formula & case & method & remark & highest-frequency Γ mode without LO–TO splitting [cm^-1] \\
\hline
GeAsSe & atomically thin sheet & DFT-PBEsol & without LO-TO splitting & 325 \\